Calculated properties

Within r²SCAN+rVV10 shifted to the HSE06 gap, triclinic C$_{14}$H$_{18}$N$_2$OS (P$\bar{1}$, #2) is found to have a principal refractive index at 589 nm (20° from b) of 1.67, a n(589 nm) at 46° from c of 1.72 and a principal refractive index at 589 nm (25° from a) of 1.91. monoclinic Cs$_2$SnS$_3$ (C2/m, #12) was studied in r²SCAN+rVV10 shifted to the HSE06 gap, where its index of refraction for b-polarized light (589 nm) equals 1.96, its principal refractive index at 589 nm (48° from a) equals 2.08 and its n(589 nm) at 13° from c equals 2.09. Within r²SCAN+rVV10 shifted to the HSE06 gap, monoclinic RbTaCl$_6$ (C2/c, #15) is found to have a RI (λ = 589 nm, ⊥ ab plane) of 2.01, an index of refraction for b-polarized light (589 nm) of 2.02 and a refractive index at 589 nm for light polarized along a of 2.03. MgSe2O7 (P-1) was studied in r²SCAN shifted to the HSE06 gap, where its principal refractive index at 589 nm (49° from b) equals 1.67, its principal refractive index at 589 nm (35° from a) equals 1.68 and its n(589 nm) at 37° from c equals 1.69.